ωB97X-D3(BJ) gives the gas-phase addition pathway from Ta((CH3)3CN)(N(CH3)2)3 + N2H4 to Ta((CH3)3CNH)(N(CH3)2)3(NH2NH) a Hirshfeld charge on the Ta in the first reactant of 0.67 e, a H-N distance (reacting bond in the second reactant) of 1.02 Å and a H-N Mayer bond order (reacting bond in the second reactant) of 0.99.
ωB97X-D3(BJ) predicts that the gas-phase addition Ta((CH3)3CN)(N(CH3)2)3 + H2O → Ta((CH3)3CNH)(N(CH3)2)3(OH) has a Hirshfeld charge on the Ta in the first reactant of 0.67 e, a H-O distance (reacting bond in the second reactant) of 0.96 Å and a H-O Mayer bond order (reacting bond in the second reactant) of 1.00.